Within DFT (r2SCAN), MgSc2S4 [C2/m, #12] is found to have a magnetic moment of 0.0 Bohr magnetons per atom. CrZrSe3F [P-1, #2] was studied in r2SCAN+rVV10, where its mass per unit volume equals 5.25 g/cc, its signed distance to the hull of all other phases (positive above) equals 48 meV per atom, its cohesive energy per atom equals 4.86 eV/atom and its N(EF) equals 0.06 per eV per atom. Cu2HgBeO5 [P-4m2, #115] was studied in r2SCAN+rVV10, where its magnetic moment equals 0.0 Bohr magnetons per atom. Within DFT (r2SCAN), Fe2CN [P-42m] is found to have an E_f of 0.6 eV/atom. Sr2La2O5 [P21/m, #11] was studied in DFT (r2SCAN), where its volume per atom equals 17 Å³/atom. B3C2N3 [R-3c] was studied in r2SCAN+rVV10, where its volume per atom equals 9 Å³/atom. CuAu2TiSe4 [P21/m, #11] was studied in r2SCAN+rVV10, where its E_f equals -0.5 eV/atom. Within r2SCAN+U+rVV10, NiW2O7 [P2/c, #13] is found to have a largest atomic magnetic moment of 1.68 μB, a magnetisation μ0M of 0.00 T and an E(lowest non-FM order) − E(FM) of -6 meV per magnetic atom. Within DFT (r2SCAN), Al2C [P21/c, #14] is found to have a mass per unit volume of 2.84 g/cc, a signed distance to the hull of all other phases (positive above) of 50 meV per atom, a cohesive energy per atom of 5.05 eV/atom and a N(EF) of 0.09 per eV per atom. RuV2O5 [R-3m, #166] was studied in r2SCAN+U, where its largest atomic magnetic moment equals 1.47 μB, its magnetisation μ0M equals 0.00 T, its magnitude of the spin polarisation P at the Fermi energy equals 0.00 % and its E(lowest non-FM order) − E(FM) equals -9 meV per magnetic atom. K2NaAlH6 [Fm-3m, #225] was studied in DFT (r2SCAN), where its mass per unit volume equals 1.71 g/cc, its signed distance to the hull of all other phases (positive above) equals -31 meV per atom and its cohesive energy per atom equals 2.38 eV/atom. Within DFT (r2SCAN), Sr4SnO5 [P-1, #2] is found to have an E_f of -2.6 eV/atom. Within hybrid DFT (HSE06), Fe3VSeS3 [Cc] is found to have a HSE06-calculated average altermagnetic (AM) splitting of opposite-spin bands of 0.066 eV. Within r2SCAN+rVV10, Zn4PF5 [P1, #1] is found to have a mass per unit volume of 4.95 g/cc, a signed distance to the hull of all other phases (positive above) of 51 meV per atom and a cohesive energy per atom of 3.45 eV/atom. CuGaVO5 [Pnma, #62] was studied in r2SCAN+U, where its mass per unit volume equals 4.62 g/cc and its signed distance to the hull of all other phases (positive above) equals 29 meV per atom. CoZr3S6 [Cm, #8] was studied in DFT (r2SCAN), where its E_f equals -1.6 eV/atom. Ti4Co6Rh2In3Ge [R-3m, #166] was studied in DFT (r2SCAN) (remark: the magnetic order is undecided), where its magnetic moment equals 0.0 Bohr magnetons per atom. Within r2SCAN+rVV10, Ni4AgZn4Al [P4/mmm, #123] is found to have a mass per unit volume of 8.55 g/cc, a signed distance to the hull of all other phases (positive above) of 14 meV per atom, a cohesive energy per atom of 3.62 eV/atom and a N(EF) of 0.41 per eV per atom. Within DFT (r2SCAN), NbPO5 [P42] is found to have an E_f of -2.4 eV/atom. AgAs15O40 [C2, #5] was studied in DFT (r2SCAN), where its magnetic moment equals 0.0 Bohr magnetons per atom. Within hybrid DFT (HSE06), BaCrAs [P4/nmm, #129] is found to have a calculated band-gap energy of 0.0 eV. Within r2SCAN+rVV10, TlCu2Se2 [P-3m1] is found to have a mass per unit volume of 7.62 g/cc, a signed distance to the hull of all other phases (positive above) of 34 meV per atom, a cohesive energy per atom of 3.47 eV/atom and a N(EF) of 0.51 per eV per atom. Cs3C2Br [Cm, #8] was studied in DFT (r2SCAN), where its volume per atom equals 47 Å³/atom. V8WGe [Amm2] was studied in DFT (r2SCAN), where its largest atomic magnetic moment equals 0.95 μB, its magnetisation μ0M equals 0.00 T and its magnitude of the spin polarisation P at the Fermi energy equals 0.00 %. Within DFT (r2SCAN), MgAl2O4 [R-3m, #166] is found to have a magnetic moment of 0.0 Bohr magnetons per atom. Within DFT (r2SCAN), Ba8Mo8O23 [P4/mmm, #123] is found to have an E_f of -2.6 eV/atom. CrSn3P4 [P-3, #147] was studied in r2SCAN+rVV10, where its mass per unit volume equals 5.18 g/cc, its signed distance to the hull of all other phases (positive above) equals 89 meV per atom, its cohesive energy per atom equals 3.66 eV/atom and its N(EF) equals 0.32 per eV per atom. The (111) facet of TiCo7 [Fm-3m, #225] was studied in DFT (r2SCAN), where its E_surf equals 2.4 J/m^2. Cu3NbS4 [I-4, #82] was studied in DFT (r2SCAN), where its mass per unit volume equals 4.25 g/cc, its signed distance to the hull of all other phases (positive above) equals 84 meV per atom and its cohesive energy per atom equals 4.37 eV/atom. Within DFT (r2SCAN), VAsO5 [P1, #1] is found to have an E_f of -1.6 eV/atom. LuCuO3 [Cmc21, #36] was studied in r2SCAN+U, where its mass per unit volume equals 8.14 g/cc, its signed distance to the hull of all other phases (positive above) equals 80 meV per atom and its N(EF) equals 0.07 per eV per atom. Within r2SCAN+rVV10, LiMoAsS [R3m, #160] is found to have a mass per unit volume of 5.44 g/cc, a signed distance to the hull of all other phases (positive above) of 64 meV per atom and a cohesive energy per atom of 4.27 eV/atom.